Simulation summary

With r2SCAN meta-GGA, we obtain for Ag1 In1 Sc1 Zr1 in F-43m an average volume per atom of 21.3 A^3/atom.

With r2SCAN meta-GGA, we obtain for Ba3 O9 Tl2 U1 in P-3m1 an average volume per atom of 16.5 A^3/atom.

Calculations on Cr1 Li4 O6 Pa1 in C2 with r2SCAN+U yield an average volume per atom of 10.2 A^3/atom.

With r2SCAN meta-GGA, we obtain for Hf4 Ir3 Zn1 in I4/mmm an average volume per atom of 17.9 A^3/atom.